MACE-MPA-0 (machine-learned potential) run on trigonal In4Ga2PAs5 (P3m1, trigonal), Si-for-As substitution (Si_As) (site 2 of 5), 1 in every 15 substituted finished: ΔE_sub = 1.19 eV
HSE06@PBE run on Ge5Si (Imm2), (010) surface, 12.0 Å film, hydrogen-capped finished: ionization energy = 4.70 eV
r²SCAN run on TaS2, atomically thin sheet finished: lattice parameter a = 3.387 angstrom, vertical height h between the lowest and highest atoms = 3.023 angstrom
GGA-PBE run on triclinic Sc2GaN3 (P-1, triclinic), Ti-for-Sc substitution (Ti_Sc) (site 3 of 3), 1 in every 8 substituted finished: calculated largest Eg near the Fermi energy = 0.699 eV, calculated HOMO-LUMO gap = 0.000 eV
GGA-PBE run on monoclinic HfSiN2O (Cm, monoclinic) finished: calculated bandgap energy = 3.14 eV
revPBE run on 2H-SnS2, atomically thin sheet, number of layers: 5 finished: calculated bandgap energy = 1.42 eV; vs experiment: SnS2 (P-3m1): band gap 2.27 eV (monolayer)
GGA-PBE run on trigonal Ga2Al2SbAs3 (P3m1, trigonal) (remark: doubtful: it includes the strain energy of another functional's geometry) finished: E_form = -0.32 eV/atom
RPBE run on monoclinic HfSi2N4 (Cc, monoclinic), C-for-N substitution (C_N) (site 1 of 4), 1 in every 16 substituted finished: calculated largest Eg near the Fermi energy = 1.013 eV, calculated HOMO-LUMO gap = 0.570 eV
GGA-PBEsol run on trigonal AlB5N6 (P31m, trigonal) finished: ε(0) = 8.0
AM05 run on monoclinic ordered Hf0.5Ti0.5O2 (Pc, monoclinic), neutral Ti monovacancy (V_Ti), 24-site supercell finished: total magnetic moment per cell = 4 Bohr magnetons, highest spin magnetic moment among all atomic sites = 0.827 Bohr magnetons
HSE run on monoclinic ZnPTe3 (C2/m, monoclinic), atomically thin sheet, number of layers: 2 finished: EA = 4.23 eV
GGA-PBEsol run on AuCuSn2 (P312), (11-20) surface, 11.0 Å film finished: density of states N(E) averaged over approximately EF ± 0.2 eV = 0.434 states/eV per atom